Calculated properties

ScLuAl2O6 in P21/c by DFT (r2SCAN) -> density 5.526 g/cm3, average distance from each atom to its closest neighbor 1.843 angstrom, a 8.313 angstrom, b 5.164 angstrom, unit cell dimension c 5.185 angstrom, β angle of the conventional unit cell 92.97 °
Ta3Nb4P7 in C2/m by DFT-PBEsol -> density 8.633 g/cm3, average distance from each atom to its closest neighbor 2.464 angstrom, a 17.43 angstrom, b 3.260 angstrom, unit cell dimension c 8.649 angstrom, β angle of the conventional unit cell 117.7 °
InTaO2 in R-3m by DFT-PBEsol -> density 9.006 g/cm3, average distance from each atom to its closest neighbor 2.323 angstrom, a 2.995 angstrom, unit cell dimension c 23.34 angstrom, mean Ta-site bond distance (CN = 6) 2.099 angstrom
SnWS2Se2 in P3m1 by rVV10 -> density 6.414 g/cm3, average distance from each atom to its closest neighbor 2.582 angstrom, a 3.614 angstrom, unit cell dimension c 12.01 angstrom, mean W-site bond distance (CN = 6) 2.560 angstrom
zincblende CuCl in F-43m, ε_biax = +0.75% in the (110) plane by DFT-PBE -> density 4.092 g/cm3, average distance from each atom to its closest neighbor 2.350 angstrom, shortest bond length from Cu to its first coordination sphere 2.350 angstrom, maximum first-shell bond length around copper 2.359 angstrom, ε⊥ (normal to the (110) plane) -0.907 % [observed: unstrained CuCl (nantokite, F-43m): density = 4.138 g/cm³ (calculated from X-ray cell)]
Ti2ReRu in Fm-3m by DFT-PBE -> density 10.68 g/cm3, average distance from each atom to its closest neighbor 2.684 angstrom, a 6.199 angstrom, mean Ti-site bond distance (CN = 8) 2.684 angstrom
MnPdPtNi9 in P4mm by DFT-PBEsol -> density 10.78 g/cm3, average distance from each atom to its closest neighbor 2.499 angstrom, a 3.566 angstrom, unit cell dimension c 10.71 angstrom, mean Pd-site bond distance (CN = 12) 2.537 angstrom
Fe3Au3O8 in R32 by DFT-PBE -> density 8.286 g/cm3, average distance from each atom to its closest neighbor 1.919 angstrom, mean Fe-site bond distance (CN = 4) 1.901 angstrom